First-principles data

Si3GeO8 (Cmmm), neutral O vacancy (site 2 of 3), 24-atom cell, from the pure elements / revPBE (remark: doubtful: it includes the strain energy of another functional's geometry) / energy of formation: 4.08 eV
MoGeSi (I4mm), V_Ge^0, 27-atom supercell, referenced to the pure elements / SevenNet-0 (machine-learned potential) / energy of formation: 0.63 eV
ordered Al0.2Sc0.8N (R-3m), V_N^0 (site 3 of 3), 40-atom supercell, referenced to the pure elements / MACE-MPA-0 (machine-learned potential) / energy of formation: 3.45 eV
Ti2Mo2CN (I-4m2), Mo_i^0, 30-atom supercell, referenced to the pure elements / r2SCAN (remark: doubtful: it includes the strain energy of another functional's geometry) / energy of formation: 3.30 eV
ordered ZrGe0.5Si0.5O4 (I-4), Ge_Zr^0 (site 2 of 2), 24-atom supercell, referenced to the pure elements / PBE+D2 (remark: doubtful: it includes the strain energy of another functional's geometry) / energy of formation: 8.32 eV
LaTeCl (Pnma), V_La^0, 24-atom supercell, referenced to the pure elements / SevenNet-l3i5 (machine-learned potential) / energy of formation: 5.33 eV
hcp lithium (P6_3/mmc), V_Li^0, 48-atom supercell, referenced to the pure elements / SevenNet-l3i5 (machine-learned potential) / energy of formation: 0.52 eV [experimental value: Li (Im-3m): vacancy formation energy = 0.48 eV (high end of differing experimental values)]
KO3Cl phase II (R3m), V_Cl^0, 45-atom supercell, referenced to the pure elements / r²SCAN+D3(BJ) (remark: doubtful: it includes the strain energy of another functional's geometry) / energy of formation: 1.72 eV